Simulation summary

When a (100) slab of LaPd2Ge2 (No. 139) (6.5 Å thick film) is calculated with DFT-PBEsol, the γ_surf is 1.38 J m-2.
We ran DFT-PBE on a (10-10) slab of BaCP2 (No. 166) (7.5 Å thick film) (remark: doubtful: it includes the strain energy of another functional's geometry) and found that its γ_surf is 0.17 J m-2.